Simulation summary

| compound | system | method | remark | r_max(C–C), adsorbate-internal bonds [Å] | longest intra-adsorbate Co-N bond length [Å] | longest intra-adsorbate C-N bond length [Å] |
|---|---|---|---|---|---|---|
| Co(CH3CH(CH3)NCHCHNC(CH3)CH3)(iPr-dad) adsorbed on Al/Co-terminated CoAl(110) | iPr-dad: 1,4-diisopropyl-1,4-diazabutadiene | rev-vdW-DF2 | the program warned about an electronic state | 1.53 | 1.90 | 1.50 |